In experiments on GaTe (monoclinic, C2/m), the density is 5.44 g/cm³. GaTe [P63mc] was studied in PBE+D3(BJ), where its crystal density equals 5.483 g/cm^3, its ⟨d_NN⟩ equals 2.563 angstrom, its lattice parameter along the a axis equals 4.078 angstrom, its c-axis length equals 33.19 angstrom and its avg. NN distance at the Te site (3 neighbors) equals 2.680 angstrom.